## unsupported 6-cation-layer ZrO2 (110) slab cleaved from the tetragonal P42/nmc phase, orientation given for a 3.6 × 3.6 × 5.2 Å bulk cell, each surface carrying 2 adsorbed NH3 per 26 Å²
r2SCAN+rVV10 results
remark: not checked against measurements; it may have no barrier to the lower form; only metastable
in-plane surface stress τ in the direction of the 5.08 Å cell vector (positive in tension): -1.79 N/m
tension-positive surface stress at right angles to the cell's 5.08 Å side: -2.28 N/m
absolute value of the shear surface stress τxy with x parallel to the 5.08 Å lattice vector: 0.01 N/m